First-principles data

At the PBE0-D3(BJ)//ωB97X-D3(BJ) level, gaseous Rh(OH)3 shows a singlet–triplet gap (ET − ES) of 32.8 kJ/mol.
According to HSE06 on r²SCAN geometries, an O atom (bonded to 3 In; 3.16 Å from the defect) at an O vacancy with one H 2.6 Å away (charge -1; as H on metal; the missing O was bonded to 2 In and 2 Zn; the metals nearest to the vacant site are Zn at 1.6 Å, In at 1.9 Å, In at 2.1 Å, Zn at 2.5 Å and Zn at 3.5 Å) in amorphous InGaZnO_x (In/Ga/Zn molar ratio 2/1/1) (remark: such values missed their lab check; a learned potential made the glass; metals trap two of the electrons, and in HSE06 such forms are almost never as stable as charge +1) has a C_Q(¹⁷O) of 5.15 MHz.
At the r²SCAN+rVV10 level, Hf0.5Zr0.5O2 (polar orthorhombic Pca2₁) doped with Ga on 12.5% of the cation sublattice and charge-balanced by vacancies on 3.12% of O sites ((111) film, in-plane biaxial strain +2%, a single quasi-random Hf14Zr14Ga4O62 configuration, best (lowest) unconstrained path found for reversing P in 32 f.u.) (remark: not checked against measurements; the polar phase is strongly distorted) shows a transition-state energy for polarization switching, relative to the initial polar state of 58.7 meV per formula unit.
At the DFT (r2SCAN) level, an O atom (bonded to 2 In and 2 Zn; to 3 In and 2 Zn without the defect; 2.60 Å from the defect) at an O vacancy (charge 0; the missing O was bonded to 1 In, 1 Ga and 1 Zn; nearest metals Zn at 1.6 Å, Ga at 1.6 Å, In at 2.2 Å, Ga at 3.2 Å and Ga at 3.7 Å) in amorphous InGaZnO_x (In/Ga/Zn molar ratio 3/2/1) (remark: not checked against measurements; a learned potential made the glass; with the core hole its sign may differ) shows an O 1s XPS binding energy shift (initial-state approximation) referenced to the mean of all O sites in the defect-free film of 0.11 eV and a ΔEB(O 1s, initial state) with respect to the same site in the defect-free cell of 0.21 eV.